Simulation summary

According to HSE06, silver incorporated on the silicon sublattice (Ag_Si) in β-Si3N4 (charge +1, spin 2, about Cs symmetry, nucleus: N with 2 Si at 1.71 Å and 1 Ag at 2.05 Å, 3.08 Å from the atom with the most spin) (remark: the ground state is unsure) has an isotropic ¹⁴N hyperfine coupling a of 6.79 MHz, an axial ¹⁴N hyperfine coupling b (A∥ = a + 2b) of 6.10 MHz, a quadrupole coupling eQVzz/h of ¹⁴N of 3.41 MHz, a field-gradient asymmetry η of 0.71, a net spin on the atom (in its Voronoi cell) of 0.545 electrons and a net s spin on the atom (in its PAW sphere) of 0.017 electrons. At the ωB97M-V/C-PCM//B3LYP-D4 level, the GeH(GeH3)2-H + Br2 reaction (Ge–H oxidation, aqueous, Ge cluster model) (3 further explicit waters, etchant at 1 mol/L, one-step oxidation) (remark: this method missed its lab check; rough, as its top isn't a saddle; ωB97M-V's barriers for Ge and SiGe are far above those from measured etch rates) shows a Gibbs energy barrier at 25 °C (largest rise from the reactants or any minimum reached first) of 41.9 kJ/mol and a log10 of the Eyring rate per bond in s⁻¹ (25 °C, 1 mol/L of etchant) of 5.4. According to HSE06, a Ga dangling bond with N_3 back-bonding and an added Br, near the SiO2/GaN interface on the polar faces (0.7 Å into the GaN from interface 1, the Ga face, (0001), of GaN against SiO2) (remark: one site in one model; the passivant doesn't stay bonded at the defect; the defect moves or rebonds away from this site; its depth differs with its charge) has a net spin moment (charge state -2) of 0.00 μB, a length of the Br atom's shortest bond, to Ga (charge state -2) of 2.307 Å and an intrinsic atomic orbital (IAO) charge of the Br atom (charge state -2) of -0.13 e. At the r2SCAN on HSE06 geometries level, iridium at a substitutional site (Ir_C) in cubic C (space group Fd-3m) (charge 0, spin 1/2, about C3v symmetry, nucleus: C with 4 C at 1.52 to 1.55 Å, 4.01 Å from the atom with the most spin, mean of 3 alike) shows a net spin on the atom (in its Voronoi cell) of 0.012 electrons. At the ωB97M-V//r2SCAN+rVV10 level, the reaction Ga(NH2)* + F* + NH3(g) → Ga(NH2)2* + HF(g) at a top Ga atom (originally bonded to 5 F) on GaF3(01-12) at its fivefold site (2.01 nm² cell) (remark: not checked against measurements; a state may be metastable) shows a reaction energy of the ligand's uptake of 0.14 eV. At the HSE06 at r2SCAN's lattice level, a carbon-on-silicon antisite paired with scandium incorporated on the silicon sublattice (C_Si–Sc_Si) in 4H-SiC (4H polytype, charge -1, C1 symmetry, local vibrational mode: the 3rd highest of 5, in a phonon gap) (remark: its lab check passed, but had no case like this) shows a harmonic wavenumber (96-site cell, one k-point) of 710 cm-1. At the HSE06 on r2SCAN+rVV10 geometries level, wurtzite AlN with Zn on 4.17% of the cation sites and O on 4.17% of the anion sites (stress-free, one quasi-random Al46Zn2N46O2 cell, lowest unconstrained path found for polarization reversal in 48 formula units) shows a calculated band gap (at the transition state) of 4.77 eV. At the r2SCAN+rVV10 level, a gain peak (mostly the O-H stretch of weakly hydrogen-bonded OH bonded to two Zn) in the infrared difference spectrum (after less before, reacting groups only, field normal to the surface, 20 cm-1 line width) of the step O-H* + TiCl4 → O-TiCl3* + HCl on amorphous InGaZnO4 with 6.9 OH/nm² (1.2 nm² cell) (remark: such values missed their lab check in r2SCAN+rVV10; one small patch, and a learned potential made the glass; the product may have lower forms) shows a harmonic wavenumber of 3785 cm-1. At the rev-vdW-DF2 level, Ni(iPr-amd)2 adsorbed on Ni/Si-terminated NiSi(111) precovered with 3.9 CH3 per nm² (1.54 nm² cell, iPr-amd: N,N'-diisopropylacetamidinate) (remark: this method missed its lab check on clean surfaces; an adsorbed state may be short-lived) shows an adsorption energy (negative if bound) of -1.08 eV. According to r2SCAN, an In atom (bonded to 6 O at 2.07 to 2.38 Å) in amorphous In-Ga oxide (In:Ga = 3:1) (defect-free, quenched sample 7) (remark: such values missed their lab check, which had only other elements; a learned potential made the glass) has a quadrupole coupling C_Q of ¹¹⁵In of 208 MHz and a field-gradient asymmetry η of 0.74. At the RPBE level, Fe at the Mo/β-Si3N4 coincidence phase boundary, (110) plane of Mo against (0001) plane of β-Si3N4 (one solute atom per 1.05 nm², matched at 15:2 surface cells, rotated by 19.5°, Si3N4 strained by 3.6% and 1.5%) (remark: not checked against measurements; an idealized interface, with no sites tried inside the Si3N4) shows a segregation energy from a substitutional site in bulk Mo (negative if bound) (most stable site) of -0.94 eV. At the DD-PBE0 on HSE06 geometries level, aluminum incorporated on the lanthanum sublattice paired with hydrogen at an interstitial site (Al_La–H_i) in hexagonal La2O3 (space group P-3m1) (charge 0, spin 1/2, about C1 symmetry, nucleus: La with 7 O at 2.33 to 2.76 Å, 6.75 Å from the atom with the most spin) (remark: this charge is never the stable one; the cell is far too small for this state; the isotropic part lacks core polarization) shows an isotropic ¹³⁹La hyperfine coupling a of 21.4 MHz and an axial ¹³⁹La hyperfine coupling b (A∥ = a + 2b) of -0.37 MHz. At the r2SCAN level, an O atom (bonded to 2 Ga and 1 Zn; 2.87 Å from the defect) at an O vacancy holding one H (charge +1; as H on metal; the missing O was bonded to 2 Ga and 2 Zn; nearest metals Zn at 1.8 Å, Ga at 1.9 Å, Ga at 2.4 Å, Zn at 2.4 Å and Ga at 3.5 Å) in amorphous In-Ga-Zn oxide (In:Ga:Zn = 1:3:6) (remark: not checked against measurements; a learned potential made the glass; without the cell's charged background, about 0.2 eV higher per unit of positive charge; with the core hole its sign may differ) shows an initial-state O 1s binding-energy shift (relative to its element's mean in the defect-free film) of 0.59 eV and an initial-state O 1s binding-energy shift (relative to the same atom without the defect) of 0.09 eV. According to HSE06 ΔSCF on r2SCAN+rVV10 geometries, a C atom (in CHO2; bonded to H and 2 O) of reacted HCOOH (split into CHO2 (on Hf) and H (on O)) on non-crystalline HfO2 carrying 6.7 fluorine atoms per nm² of surface (coverage 0.84 per nm²) (remark: not checked against measurements; one small patch, and a learned potential made the glass; the surface is metastable, as it has a lower form; other products may be lower; less sure, as electrons probably drifted into a level that the hole pulls down) has a core-level C 1s binding-energy shift (relative to C bonded to H and 2 O in gaseous HCOOH) of -1.50 eV. According to rev-vdW-DF2//r2SCAN+rVV10, a neutral Si atom on P's site in GaP(110) clean surface (1.25 nm² cell) (remark: r2SCAN+rVV10 missed its lab check) has a segregation energy from the sixth atomic layer to the top atomic layer (negative if favourable) of -0.17 eV, a segregation energy from the sixth atomic layer to the second atomic layer (negative if favourable) of -0.10 eV, a segregation energy from the sixth atomic layer to the third atomic layer (negative if favourable) of -0.03 eV and a segregation energy from the sixth atomic layer to the fourth atomic layer (negative if favourable) of -0.04 eV. According to r2SCAN, boron at an interstitial site (B_i) in trigonal Ta2N (space group P-31m) (another low site, B takes a site of N and pushes that atom out, B next to 6 Ta and 1 N, host N displaced off the lattice sites, 0.13 Å from the nearest ideal N site) has a shortest B-Ta distance of 2.16 Å and a shortest B-N distance of 2.62 Å. At the rev-vdW-DF2//r2SCAN+rVV10 level, the reaction CH3* + H* → CH4(g) (recombinative desorption) at facing atoms of two dimer rows (Ge-CH3 and Ge-H) on Si(001)-(2×1) with no spectator adsorbates around the reaction site (2.36 nm² cell) (remark: r2SCAN+rVV10 missed its lab check on barriers; a bare dimer is flat rather than buckled in some state; a state with two lone dangling bonds may have a lower, spin-polarized form) shows an activation barrier of 1.97 eV. According to PW6B95-D3(BJ)//ωB97X-D3(BJ), an intermediate in the gas-phase oxidative addition of CH4 to Mo(C6H6)(CO)2 to give MoH(C6H6)(CH3)(CO)2 (singlet, with both the old and the new bonds, off the path) (remark: not checked against measurements) has an enthalpy at 298 K relative to the separated reactants of -38.8 kJ/mol. According to HSE06, interstitial O in a non-crystalline In-Ga-Zn mixed oxide (In:Ga:Zn = 3:1:1 by moles of metal) (at a site where it rests at charge 0 as a peroxide ion, with O bonded to Zn at 1.99 Å, In at 2.18 Å, and O bonded to In at 2.15 Å, In at 2.24 Å, In at 2.64 Å) (remark: a learned potential made the glass; not checked against measurements, and a related check on crystals missed; one site in one model; includes a lasting rearrangement of the glass) has a transition level above valence band (0/-2) of 1.71 eV. According to r2SCAN+rVV10, perovskite SrZrO3 with 1 La for Sr and 1 K for Sr in 8 formula units (lowest arrangement found, stress-free, space group Pm, pseudocubic axes a ≤ b ≤ c) (remark: this method missed its lab check; the cell is polar, so this may be a frozen ferroelectric's response) has a soft-mode frequency along a of 118 cm-1, a soft-mode frequency along b of 220 cm-1, a soft-mode frequency along c of 217 cm-1, a soft-mode share of the ionic permittivity along a of 0.17, a soft-mode share of the ionic permittivity along b of 0.17 and a soft-mode share of the ionic permittivity along c of 0.19. At the PBEsol ΔSCF on r2SCAN+rVV10 geometries level, a Cl atom (bonded to Ir of the surface) of reacted TaCl5 (split into Cl4Ta (on Ir and O) and Cl (on Ir)) on (111) surface of iridium with 25% of its fcc hollows occupied by oxygen in a 2×2 superstructure (coverage 0.98 per nm²) (remark: not checked against measurements; other products may be lower) shows a core-level Cl 2p3/2 binding-energy shift (relative to Cl bonded to Ta in gaseous TaCl5, a mean over 5 such atoms, after adding the adsorbate-free surface's work function) of -3.26 eV. According to r2SCAN+rVV10, the polar Pca2₁ phase of ZrO2 with 3.12 cat.% Al and H on 1.56% of anion sites (stress-free, one quasi-random Zr31AlO63H cell) has a mean static permittivity (at fixed strain) of 25.0, a static permittivity along the long axis a (at fixed strain) of 21.0, a static permittivity along b (at fixed strain) of 26.7 and a static permittivity along the polar axis c (at fixed strain) of 27.1. At the PBEsol ΔSCF on r2SCAN geometries level, Mg on Ga's site next to O on As's site in zinc-blende GaAs (space group F-43m) (charge -2, atom: Mg with 1 O at 1.99 Å, 3 As at 2.69 to 2.74 Å and 1 Ga at 2.87 Å, part of the defect) (remark: such values missed their lab check, which had only other elements; one k-point can split like atoms by about 0.3 eV; the frozen core may make Mg's shifts 10 to 20% too large) shows a core-level Mg 2p binding-energy shift (relative to Mg on Ga's site at charge -1) of 0.37 eV. At the DD-r2SCAN level, La on Al's site next to a vacancy of O in alpha-Al2O3 (space group R-3c) (net spin 1 μB at charge -1 and 0 μB at charge -2) (remark: the spin is unsure; a lower electronic state was found; such values missed their lab check) shows a vertical photoionization energy (electron release from charge -2) of 2.19 eV and a vertical emission energy if radiative (hole capture at charge -2) of 7.96 eV. According to r2SCAN, sulfur at the coincidence-lattice interface between Ru(0001) and the N-terminated (0001) face of WC-type TaN (one solute atom per 1.01 nm², matched at 16:13 surface cells, rotated by 13.9°, TaN strained by 2.2% and 2.2%) (remark: this method missed its lab check; an idealized interface, with no sites tried inside the TaN; the fracture surfaces are metastable) has a Rice-Wang change in the work of separation per solute atom (negative if embrittling) (solute on the Ru fracture surface) of -2.78 eV and a change in the work of separation per area (solute on the Ru fracture surface) of -0.44 J/m². According to rev-vdW-DF2, a bilayer of MoSiGeN4 (N-Ge-N-Mo-N-Si-N from the bottom) on MoSiGeN4 (N-Si-N-Mo-N-Ge-N from the bottom) in AbBcBbA BaAcAaB stacking (sites lettered from the bottom, anions in capitals) (remark: not checked against measurements) has a valence band maximum relative to the vacuum above of -5.287 eV and a conduction band minimum relative to the vacuum above of -4.061 eV. At the HSE06 level, an O vacancy with 2 La in place of 2 Hf beside it near the interface of orthorhombic HfO2(100) on amorphous SiO2 (0.3 Å into the orthorhombic HfO2 from interface 1) (remark: one site in one model; a metastable level; involves a charge at which the stack's own anions bond to each other; this method missed its lab check) shows a transition level above valence band of orthorhombic HfO2 (+2/+1) of 1.58 eV. According to HSE06, bismuth at a substitutional site paired with nickel at an interstitial site (Bi_Si–Ni_i) in diamond cubic Si (space group Fd-3m) (net spin 0 μB at charge +1 and 1 μB at charge 0) (remark: the pair isn't bound at some charges) has a transition level above valence band (+1/0) of 1.05 eV and a transition level below conduction band (+1/0) of 0.09 eV. According to ωB97X-D3(BJ), the saddle point for the gas-phase Ti(OH)3Br + H2O → Ti(OH)4 + HBr protonolysis reaction (singlet path) has a Ti-Br distance (breaking bond) of 3.42 Å, a Ti-Br Mayer bond order (breaking bond) of 0.15, a H-O distance (breaking bond) of 1.32 Å, a H-O Mayer bond order (breaking bond) of 0.30, a Ti-O distance (forming bond) of 1.92 Å and a Ti-O Mayer bond order (forming bond) of 0.71. At the LDA level, layered hexagonal Zn0.67Mg0.33O (layers constrained to be planar) doped with 8.33% Na on the cation sublattice and charge-compensated by 4.17% vacancies on the O sublattice (stress-free, one quasi-random Zn28Mg16Na4O46 cell) (remark: not checked against measurements) shows an energy relative to the wurtzite phase of 39.0 meV per formula unit. At the rev-vdW-DF2 level, a bilayer of GaSe-type Ga2SeTe (Se-Ga-Ga-Te from the bottom) on SnSe2 in AbC AccA stacking (sites lettered from the bottom, anions in capitals, strained to a common lattice) (remark: not checked against measurements; rough, as the gap is nearly or fully closed) shows an electrostatic potential step (vacuum above minus below) of 501.2 mV, an interlayer shear mode of rigid layers of 13.9 cm-1 and an interlayer breathing mode of rigid layers of 25.5 cm-1. According to r2SCAN+rVV10, N2 on an otherwise clean Al(111) surface (coverage 0.91 per nm², intact) has a deformation energy of the surface of 0.00 eV, a deformation energy of the adsorbate of 0.00 eV, an interaction energy of the deformed adsorbate and surface of -0.08 eV, a nonlocal dispersion term of the adsorption energy of -0.06 eV, a zero-point energy change on adsorption of 0.00 eV and a highest harmonic wavenumber of the adsorbate of 2420 cm-1.